* La4Pd3Te8 (space group No. 115): r²SCAN+rVV10 tellurium 5s band centre (filled states only, Fermi level at zero) -11.79 eV, 5p orbital population per Te atom (occupied states) 4.3, tellurium 5p band centre (filled states only, Fermi level at zero) -3.49 eV
* UMn5P3 (space group No. 62): DFT (r2SCAN) phosphorus 3p band centre (filled states only, Fermi level at zero) -4.77 eV
* PuMo2Si2C (space group No. 123): DFT (r2SCAN) silicon 3p band centre (filled states only, Fermi level at zero) -3.65 eV, 2p orbital population per C atom (occupied states) 3.0, carbon 2p band centre (filled states only, Fermi level at zero) -4.42 eV
* La4SbAs2S (space group No. 74): r²SCAN+rVV10 sulfur 3p band centre (filled states only, Fermi level at zero) -4.11 eV